compound	space group	system	functional	remark	result
paratellurite (tellurium(IV) oxide)	-	Li dopant on a Te site	r2SCAN with HSE06 band edges	a further charge may be stable	most positive thermodynamically stable charge state -1 e; lower end of the stable charge-state range -3 e
cubic InAl₃As₄	P-43m	Ta dopant on an In site, alloy with an ordered atomic arrangement	hybrid DFT (HSE06)	-	most positive thermodynamically stable charge state 2 e; lower end of the stable charge-state range 0.00 e
rhombohedral barium titanium oxide	-	P interstitial defect	DD-RSH-CAM	a lower state may be missing; this method missed its lab check	most positive thermodynamically stable charge state 5 e; lower end of the stable charge-state range -1 e
cubic GaAl₃P₄	P-43m	C dopant on a Ga site, alloy with an ordered atomic arrangement	hybrid DFT (HSE06)	a further charge may be stable; this method missed its lab check	most positive thermodynamically stable charge state 1 e; lower end of the stable charge-state range -1 e
zinc-blende ZnS	F-43m	Sn on S's site	r2SCAN with HSE06 band edges	a further charge may be stable	most positive thermodynamically stable charge state 4 e; lower end of the stable charge-state range -2 e
Ga3AlP4	P-43m	Si on Al's site, an ordered alloy	hybrid DFT (HSE06)	this method missed its lab check	most positive thermodynamically stable charge state 1 e; lower end of the stable charge-state range 0.00 e
rhombohedral Pb₂ZrTiO₆ (lead zirconate titanate 50/50)	R3m	Au dopant on a Ti site	DD-RSH-CAM	a further charge may be stable	most positive thermodynamically stable charge state 1 e; lower end of the stable charge-state range -3 e
tetragonal InAlP₂	P-4m2	Ge dopant on an In site	hybrid DFT (HSE06)	a lower state may be missing; a further charge may be stable; this method missed its lab check	most positive thermodynamically stable charge state 1 e